First-principles data

Task: estimate the GW (G₀W₀@r²SCAN) result for LaInTeO6 [P-31c].
Answer: calculated band gap 5.40 eV

Q: What does HSE06 give for Ag2RbS4Sb [I-42m]?
A: The calculated band gap is 1.36 eV.